Computed values

compound  space group  method  remark  formation energy [eV/atom]
TiWIr6  P-6m2, No. 187  PBEsol  -  -0.6
Li2BeSiTe4  P1, No. 1  BEEF-vdW  doubtful: it includes the strain energy of another functional's geometry  -0.4
RhAgCuAl5  P3m1, No. 156  r²SCAN  -  -0.3
ordered PbPtS0.5Se1.5  P4mm, No. 99  r²SCAN  -  -0.3
Si3TeO8  C2  SCAN+rVV10  doubtful: it includes the strain energy of another functional's geometry  -2.6
RuAsSe  P21, No. 4  r²SCAN  -  -0.5
LiAu2F4  Fd-3m, No. 227  r²SCAN  -  -1.2
LiCuAl2Se2S2  C2  PBEsol+D3  -  -1.0